| formula | symmetry | case | method | remark | result |
|---|---|---|---|---|---|
| β-Ga2O3 | C2/m | Co on Ga's site, charge +1, spin 1/2, on the Ga site with 6 O at a mean 2.00 Å, about Cs symmetry | PBEsol on HSE06 geometries | - | total cobalt spin population 0.69 electrons; total gallium spin population 0.00 electrons; total oxygen spin population 0.31 electrons |
| monoclinic HfO2 | P21/c | Co on Hf's site, charge +1, spin 1, about C1 symmetry | HSE | a lower, rearranged state exists; the ground state is unsure | total cobalt spin population 1.25 electrons; total hafnium spin population -0.01 electrons; total oxygen spin population 0.76 electrons |